Y6Mg2ON [Fm-3m] was studied in r2SCAN, where its wavelength at the reflectance minimum equals 420 nm and its R at the reflectance dip equals 44 %. YSc4Mg2 [Cmmm, no. 65] was studied in r2SCAN, where its number of electrons in occupied 4d states per Y atom equals 2.4, its occupied Y 4d band center relative to the Fermi level equals -0.96 eV, its number of electrons in occupied 3d states per Sc atom equals 1.9 and its occupied Sc 3d band center relative to the Fermi level equals -0.85 eV. Within HSE06, C8H6AgNO2 [P21/c, no. 14] is found to have a computed smallest direct gap of 3.44 eV and a computed SOC-corrected band gap of 3.37 eV. V6MnGa [Amm2] was studied in r2SCAN, where its volume equals 13.2 Å^3/atom. BaPt2SnBi [P21/m, no. 11] was studied in r2SCAN+rVV10 (remark: metallic, and in good metals electrons carry most of the heat), where its bulk/shear modulus ratio equals 3.73, its P-wave velocity V_P equals 3.28 km/s, its transverse sound velocity equals 1.46 km/s, its average acoustic velocity equals 1.64 km/s, its Debye temperature T_D equals 168 K and its minimal lattice thermal conductivity (k_min) equals 0.40 W/(m·K). SrAg11Zn [C2/m, no. 12] was studied in r2SCAN, where its elastic modulus c44 equals 42.4 GPa, its elastic modulus c55 equals 20.0 GPa, its elastic modulus c66 equals 19.5 GPa, its elastic modulus c15 equals -1.5 GPa, its elastic modulus c25 equals -3.9 GPa and its elastic modulus c35 equals -2.2 GPa. Ti6In2C [Fm-3m, no. 225] was studied in r2SCAN, where its electronic DOS at the Fermi energy equals 0.81 per eV per atom. Within r2SCAN, La2FeIr2 [Immm, no. 71] is found to have a largest sphere-integrated spin magnetic moment of 3.08 Bohr magnetons. TaCoIrZn [F-43m] was studied in r2SCAN, where its CIELAB lightness L* equals 75, its CIELAB red-green coordinate a* equals -1, its b* equals -1 and its metric chroma C*_ab equals 1. C17H19IN2O [P-1, no. 2] was studied in r2SCAN+rVV10, where its E_hull equals 206 meV atom⁻¹, its E_coh equals 4.80 eV atom⁻¹, its volumetric mass density equals 1.73 g/cm^3 and its formation enthalpy with spin-orbit coupling equals -0.067 eV atom⁻¹. Within r2SCAN, CuPO4 [P21/c, no. 14] is found to have a formation energy from the elements of -1.57 eV atom⁻¹. Mg2Zr [C2/m, no. 12] was studied in r2SCAN, where its plasma frequency equals 3.29 eV, its RMS Fermi velocity equals 3.82 ×10⁵ m/s, its electrical resistivity times electron MFP equals 18.7 ×10⁻¹⁶ Ω m², its min. plasma freq. equals 3.23 eV, its largest intraband plasma frequency equals 3.37 eV and its product of bulk resistivity and mean free path (ρ_0λ) along the optimal axis equals 17.7 ×10⁻¹⁶ Ω m². Within r2SCAN, Zr2Pt9Bi [P4/mmm, no. 123] is found to have a number of electrons in occupied 6p states per Bi atom of 3.0 and an occupied Bi 6p band center relative to the Fermi level of -5.38 eV. Within r2SCAN+rVV10, Rb2PbSn2S4 [C2/m, no. 12] is found to have a ΔE(VB1–VB2) of 0.95 eV. SrGdCuTeSe2 [Cmcm, no. 63] was studied in r2SCAN+rVV10, where its volume equals 26.9 Å^3/atom. cobalt ditelluride [P-3m1, no. 164] was studied in r2SCAN+rVV10, where its ⟨V_Bader⟩(Co) equals 12.1 Å3 and its ⟨V_Bader⟩(Te) equals 27.7 Å3.